Na3NbS2Se2 (Cmm2), on the lattice of Ag3NbS2Se2; RS-DDH; calculated band-gap energy 3.96 eV
SnAl2GeP4 (Amm2, #38), ordered Amm2 structure with 100% unlike-atom pairs; PET-MAD-S 1.6 (machine-learned potential); incompressibility 55 GPa